compound; symmetry; theory; remark; formation energy [eV per atom]
TiFe4In; F-43m, #216; MACE-MPA-0 (machine-learned potential); -; -0.12
PbGeAs2; I-42d, #122; DFT-LDA; doubtful: it includes the strain energy of another functional's geometry; 0.14
Ta3Ir4Ag; P4/mmm, #123; HSE06 hybrid DFT; doubtful: it includes the strain energy of another functional's geometry; -0.47
Ti3CoPt2Si3; P3m1, #156; r²SCAN+rVV10; doubtful: it includes the strain energy of another functional's geometry; -0.46
SrCuF4; I4/mcm, #140; DFT-LDA; doubtful: it includes the strain energy of another functional's geometry; -3.01
Mg2Ir4InGe3; P-4m2, #115; r²SCAN+SOC; doubtful: it includes the strain energy of another functional's geometry; -0.30
Ta3Mo5; P4/mmm, #123; SG4; -; -0.18
ordered Hf0.75Zr0.25S2; R-3m, #166; r²SCAN+D3(BJ); -; -1.88